Calculated properties

With r2SCAN on r2SCAN+rVV10 geometries, we obtain for a Si atom (bonded to 3 C and N; Si-C 1.85 to 1.89 Å, Si-N 1.89 Å) of intact adsorbed SiMe3(NHSiMe3) on clean (0001) surface of β-Si3N4 (areal coverage of 0.67 per square nanometer) (remark: the surface is metastable, as it has a lower form; at best metastable, as a reacted form is lower) a net Bader charge of the silicon atom in the ground state of 2.80 e, a final-state Bader charge of Si, including the core-hole charge of 1.92 e and a change in adsorbate Bader electron population from the ground state to the core-hole state (overestimates electron transfer) of 0.16.
Calculations on a Si atom (in C3H10NSi; bonded to N and 3 C) of reacted SiMe3(NHSiMe3) (split into C3H10NSi (on Hf) and C3H9Si (on O)) on bare (001) surface of monoclinic HfO2 (areal coverage of 0.95 per square nanometer) with r2SCAN on r2SCAN+rVV10 geometries (remark: the surface is metastable, as it has a lower form; other products may be lower) yield a net Bader charge of the silicon atom in the ground state of 2.85 e, a final-state Bader charge of Si, including the core-hole charge of 2.09 e and a change in adsorbate Bader electron population from the ground state to the core-hole state (overestimates electron transfer) of 0.16.
Calculations on a Si atom (bonded to 2 F, and to O of the surface) of intact adsorbed SiF2 on Si(100)(2×1) with 0.5 ML OH and 0.5 ML H paired on each dimer, with OH confined to one side of the row (areal coverage of 0.85 per square nanometer) with r2SCAN on r2SCAN+rVV10 geometries (remark: the surface is metastable, as it has a lower form; at best metastable, as a reacted form is lower) yield a net Bader charge of the silicon atom in the ground state of 1.74 e, a final-state Bader charge of Si, including the core-hole charge of 2.14 e and a change in adsorbate Bader electron population from the ground state to the core-hole state (overestimates electron transfer) of 0.33.
With r2SCAN on r2SCAN+rVV10 geometries, we obtain for a surface Si atom (bonded to H, O and 2 C, and to B of the adsorbate; 1.5 Å below the adsorbate-free surface's top heavy atom) beside reacted BH3 (turned into CH6B (with CH3 from the slab, on Si)) on α-cristobalite SiO2(101) with 2.4 OSiMe3 and 2.4 OH per nm² (coverage 0.61 per nm²) (remark: one of several forms of this termination; other products may be lower) a net Bader charge of the silicon atom in the ground state of 2.87 e and a final-state Bader charge of Si, including the core-hole charge of 2.09 e.